* O vacancy with added N near the amorphous Al2O3/amorphous InGaZnO4 interface, 1.4 Å into the a-Al2O3 from interface 2: HISS (remark: one site in one model; the passivant doesn't stay bonded at the defect; includes a wider rearrangement of the stack; an unsure charge correction; the same calculation in HSE06 missed its lab check) +5/+4 CTL referenced to the VBM of amorphous InGaZnO4 1.71 eV, +4/0 CTL referenced to the VBM of amorphous InGaZnO4 2.21 eV
* N on O's site with added H near the interface of amorphous SiO2 on amorphous InGaZnO4, 6.3 Å into the amorphous InGaZnO4 from interface 2: HSE06 (remark: one site in one model; the glass itself may hold the carrier; an unsure charge correction; this method missed its lab check) +2/0 CTL referenced to the VBM of amorphous InGaZnO4 2.10 eV